According to HSE06 on r2SCAN geometries, a Zn atom (bonded to 4 O; 3.48 Å from the defect) at an O vacancy holding one H (charge +1; as H on metal; the missing O was bonded to 3 In and 1 Zn; nearest metals In at 1.8 Å, In at 2.0 Å, Zn at 2.2 Å, In at 2.4 Å and In at 3.4 Å) in amorphous In-Zn oxide (In:Zn = 5:1) (remark: such values missed their lab check; a learned potential made the glass; includes a lasting rearrangement of the glass) has an electric quadrupole interaction constant C_Q(⁶⁷Zn) of -24.4 MHz. According to RPBE + harmonic transition-state theory on rescaled r2SCAN geometries and vibrations, phosphorus hopping between interstitial positions in tetragonal IrO2 (P4_2/mnm) (∥ [001] (fastest axis), P_P2 = 1 bar, hypothetical dilute solid solution with no compound formed) (remark: not checked against measurements; one saddle of the network is mostly a move of host atoms, with an assumed prefactor; reaching this path from the most stable site may cost more) has a log₁₀[Φ/(atoms m⁻¹ s⁻¹)] at 100 °C of -28.9, a log₁₀[Φ/(atoms m⁻¹ s⁻¹)] at 400 °C of -8.3 and a log₁₀[Φ/(atoms m⁻¹ s⁻¹)] at 800 °C of 1.2. According to r2SCAN+rVV10, a Ge atom (in Cl2Ge; bonded to 2 Cl, and to Ge of the surface) of reacted GeCl4 (split into Cl2Ge (on Ge) and 2 × Cl (on Ge)) on pristine p(2×2)-reconstructed Ge(100) with buckled dimers (0.78 nm⁻² coverage) (remark: other products may be lower) has a min. Ge-Cl bond distance of 2.42 Å, a maximum Ge–Cl bond length of 2.44 Å, a bond distance r(Ge–Ge) to the surface of 2.55 Å and a height h above the top non-H atom of the adsorbate-free slab of 2.0 Å. At the r2SCAN+rVV10 on rescaled r2SCAN geometries level, B bound to the Pd vacancy in hexagonal Pd2Si (P-62m) (B–vacancy complex on the most favourable inequivalent Pd site, first shell 2 Si and 4 Pd, with vacancy formation, B drawn from solid α-rhombohedral B, Pd reservoir the pure element) (remark: not checked against measurements; a site further from the vacancy may bind it more) shows an E_sol (no ZPE) of 2.74 eV. According to r2SCAN with HSE06 band edges, Mn(Mg) in cubic ordered Mg0.125Zn0.875Se (F-43m) (alloy with ordered site occupancies, growth conditions best suited to forming the defect, μ_Mn − μ_Mn(elemental) = -1.87 eV, μ_Mg − μ_Mg(elemental) = -2.8 eV) (remark: the defect may not keep this charge in a larger cell; not checked against measurements) has an E_f(q = +2, EF = E_VBM) of 0.34 eV and an E_f(q = +1, EF = E_VBM) of 0.03 eV. According to rev-vdW-DF2, the surface reaction AlI3(ads) + NiCl2(ads) → AlClI3(ads) + NiCl(ads) on Al-terminated NiAl(100) (remark: this method missed its lab check; close to its periodic image, so may depend on the cell's size; further bonds break past the saddle) has a ΔE‡ from the separately adsorbed reactants of 0.48 eV. According to harmonic transition-state theory on r2SCAN+rVV10//rev-vdW-DF2, the elementary step (CH3)3CNH2* → CH3C(CH2)(CH3)NH2* + H* on Cl-covered Rh(111) with 6.0 preadsorbed Cl atoms per nm² (slab area 1.01 × 10⁻¹⁴ cm² per cell) (remark: the same calculation in rev-vdW-DF2 missed its lab check on clean surfaces' barriers; the barrier may be too high, as the path starts above the reactants' lowest state; any barrier to entering the layer is left out; the slab's lower magnetic state isn't used; may be too fast, as any rise to the separated fragments isn't counted) has a common logarithm of the reaction probability per surface collision from the gas phase at 300 °C, layer blocking not included of -0.1. At the r2SCAN ΔSCF level, the F(O)–Zr(La) pair in hexagonal La2O3 (charge 0, on the O site with 6 La at 2.73 Å, atom: F with 5 La at 2.62 to 2.91 Å, 6 O at 2.95 to 3.20 Å and 1 Zr at 3.34 Å, part of the defect) (remark: such values missed their lab check, which had only other elements) shows a F 1s core-level shift with respect to F_O in the +1 charge state of -0.43 eV, an initial-state contribution to the F 1s core-level shift relative to substitutional F on the O site in charge state +1 of -0.36 eV and a final-state contribution to the F 1s core-level shift relative to F on the O site in charge state +1 of -0.07 eV. According to r2SCAN+rVV10, polar Pca2₁ Hf0.5Zr0.5O2 with cation-site fractions of 12.5% Sc and 6.25% W (unstressed, one Hf13Zr13Sc4W2O64 SQS, +P to −P along the lowest unconstrained path located, 32 f.u. switched) (remark: not checked against measurements) has a ferroelectric switching barrier of 28.4 meV per formula unit. At the r2SCAN ΔSCF level, an In atom (neighbours O at 2.01, 2.05, 2.10, 2.20, 2.23 and 2.59 Å; nearest metal In at 3.07 Å) in amorphous In-Ga mixed oxide with a molar In-to-Ga ratio of 1:2 (non-defective cell, melt-quench realization 3) (remark: not checked against measurements; a learned potential made the glass) shows a XPS chemical shift ΔEb of the In 3d level relative to its mean in the defect-free film of 0.06 eV. At the HSE06 + one-dimensional multiphonon theory level, the F(O)–H(i) pair in ordered Hf0.5Zr0.5O2 (Pc) (on the O sublattice with 1 Hf and 2 Zr neighbours, average bond length 2.11 Å, total magnetization 0 μB for q = 0 and 1 μB for q = -1) (remark: one charge is never the lowest (negative U); from an extrapolated curve; such values missed their lab check badly, and real capture can be far faster) shows an electron capture cross section by direct multiphonon emission at 300 K for the defect in charge state 0 of 1.7e-15 cm², an electron capture cross section by direct multiphonon emission at 150 K for the defect in charge state 0 of 1.2e-15 cm², an electron capture cross section by direct multiphonon emission at 450 K for the defect in charge state 0 of 1.9e-15 cm², a nonradiative electron capture coefficient at 300 K, direct multiphonon emission, for a center initially in charge state 0 of 1.4e-08 cm³/s and a local Arrhenius activation energy of the electron-capture cross-section σn at about 300 K, trap charge 0 before capture of 0.01 eV. At the HSE06 level, the As(N)–Zn(Ga) pair in wurtzite GaN (P6_3mc) (charge-state-specific ground-state geometry) (remark: the spin is unsure; not checked against measurements) shows a formation energy relative to the unstrained crystal at -1.5% hydrostatic volume strain, charge +1, Fermi energy at the valence band edge of 312 meV, a formation energy relative to the unstrained crystal at +1.5% hydrostatic volume strain, charge +1, Fermi energy at the valence band edge of -305 meV, a strain-induced shift in formation energy under -2% in-plane biaxial strain on (001), q = +1, EF = E_VBM of 500 meV, a strain-induced shift in formation energy for the lowest-energy defect orientation, uniaxial stress along [100], -1% strain, q = +1, EF = E_VBM of 73 meV and a strain-induced shift in formation energy for the lowest-energy defect orientation, uniaxial stress along [100], +1% strain, q = +1, EF = E_VBM of -132 meV. According to r2SCAN+rVV10 on rescaled rev-vdW-DF2 geometries, Pd_Ni in δ-Ni2Si(100) (Ni-terminated, 3.8 Å below the surface) (axes chosen so that b < a < c) (remark: the same calculation in rev-vdW-DF2 missed its lab check on pure metals; the clean slab may be magnetic) has a substitution energy of Pd for Ni relative to solid Pd and ferromagnetic bulk Ni of 0.30 eV. At the rev-vdW-DF2//r2SCAN+rVV10 level, the etch step (*Ge)2(*SiH)Ge• + HCl(g) → (*Ge)2(*SiH)GeCl + H(g) (the dangling bond taking Cl from HCl) on Si0.5Ge0.5(100)-(2×1), with one H on each dimer atom (1.22 nm² cell) (remark: r2SCAN+rVV10 missed its lab check on barriers; one random arrangement of the alloy; semilocal DFT tends to lower or remove radicals' barriers) shows a ΔE‡ relative to the adsorbed reactants of 1.08 eV, a barrier height relative to the separated reactants of 0.85 eV, a reverse barrier from the adsorbed products of -0.01 eV and an overall energy barrier (largest increase from any state to a subsequent one, including desorption) of 1.14 eV. According to optB88-vdW//rev-vdW-DF2, the conversion of surface-bound N2H4 to surface-bound NH2NH and one H adatom on Ir(111) with acac preadsorbed at an areal density of 1.9 nm⁻² (1.61 nm² cell, acac: acetylacetonate) (remark: the same calculation in rev-vdW-DF2 missed its lab check on clean surfaces' barriers; the clean surface's cell may differ in width) has a change in transition-state energy from the clean surface, with both energies relative to the gas of 0.08 eV. According to r2SCAN, a Zn atom (bonded to 5 O at 1.97 to 2.20 Å) in amorphous In-Zn mixed oxide with a molar In-to-Zn ratio of 1:2 (non-defective cell, melt-quench realization 6) (remark: such values missed their lab check; a learned potential made the glass) has an electric quadrupole interaction constant C_Q(⁶⁷Zn) of 11.3 MHz and a ηQ of 0.72. At the G0W0@ωB97X-D3(BJ)//ωB97X-D3(BJ) level, gaseous GaF2(OH) (name: difluoro(hydroxo)gallium) shows a binding energy of the occupied level numbered 1 from the HOMO, degenerate sets counted once of 13.0 eV. According to r2SCAN, interstitial hydrogen in amorphous tin zinc oxide (Sn:Zn = 2:1) (Sn–H–Zn bridge in charge state -1, Sn–H 1.73 Å, H–Zn 1.73 Å, min. H···O separation 2.19 Å) (remark: a learned potential made the glass; this method's wavenumbers just missed their lab check) has a largest harmonic wavenumber of the hydrogen vibrations of 1971 cm⁻¹ and a net atomic charge of H from Bader analysis of -0.38 e. At the HSE06 level, the P(C)–Sc(Si) pair in 4H-SiC (4H polytype, charge +1, spin 1/2, on the quasi-cubic site of C and the quasi-cubic site of Si, about Cs symmetry, nucleus: C with 3 Si at 1.83 to 1.85 Å and 1 Sc at 2.07 Å, 3.68 Å from the atom with the most spin, mean of 2 alike) (remark: rough, as it's sensitive to the k-mesh) shows a smallest-magnitude principal value of the ¹³C hyperfine tensor of -0.13 MHz, an A(¹³C) principal value (second largest in magnitude) of -0.53 MHz, a ¹³C hyperfine tensor eigenvalue with the largest absolute value of 6.04 MHz and a core-polarization correction to the ¹³C Fermi-contact hyperfine coupling of -2.03 MHz. According to HSE06, interstitial Fe in WO3 (P21/c) (with the pure elements as reservoirs) (remark: a lower state may be missing; an unsure finite-size correction; a hybrid suits this metal reservoir poorly; not checked against measurements) has an E_f(q = +6, EF = E_VBM) of -9.98 eV. At the r2SCAN+rVV10 level, a free-standing θ-Al2O3(010) slab (C2/m) with 12 cation layers (bare slab, Miller indices for a 11.8 × 2.9 × 5.6 Å cell) (remark: this method missed its lab check) shows a cation interlayer relaxation Δd_1,2 vs. bulk (counted from the surface inward, top and bottom averaged) of 13.9 %, a cation interlayer relaxation Δd_2,3 vs. bulk (counted from the surface inward, top and bottom averaged) of -3.4 %, a cation interlayer relaxation Δd_3,4 vs. bulk (counted from the surface inward, top and bottom averaged) of 1.7 %, a cation interlayer relaxation Δd_4,5 vs. bulk (counted from the surface inward, top and bottom averaged) of -0.8 %, a cation interlayer relaxation Δd_5,6 vs. bulk (counted from the surface inward, top and bottom averaged) of 0.4 % and a cation interlayer relaxation Δd_6,7 vs. bulk (counted from the surface inward, top and bottom averaged) of -0.3 %. At the HSE06 level, Ag(Al) in tetragonal ordered AlSb0.5As0.5 (P-4m2) (ordered compound, μi set to the pure elements) (remark: not checked against measurements) shows an E_form (EF at midgap) of 2.13 eV, a defect charge state q (EF at midgap) of -1 e, an E_f(q = 0, EF = E_VBM) of 2.27 eV, an E_f(q = -1, EF = E_VBM) of 2.80 eV and an E_f(q = -2, EF = E_VBM) of 3.77 eV. At the TASK on r2SCAN geometries level, Cl-substituted CdTe (F-43m, 1.56% Cl occupancy on the Te site, 2.3×10²⁰ cm⁻³) (ordered neutral dopants, r2SCAN+rVV10 lattice parameters of the pristine host, spin-orbit coupling neglected) (remark: not checked against measurements) shows a v_doped/v_undoped (band velocity at the Fermi surface, supercell folding corrected) of 0.96, a spectral weight of the unfolded band at the Fermi surface of 84 %, a contribution of chlorine orbitals to the band on the Fermi surface (FS) of 1.5 % and a projected weight of the undoped band on the atom to be replaced, at the Fermi surface of 0.8 %. According to r2SCAN + T-matrix, Al on Hf's site in monoclinic HfO2 (P21/c) (charge -1) (remark: not checked against measurements; the defect's scattering is probably a little low; a charged defect's resonance can depend on the cell's size; the host's anharmonic force constants fit less well than usual) has a lowest phonon scattering resonance frequency (sharp or broad) from phase-shift analysis of 4.5 THz.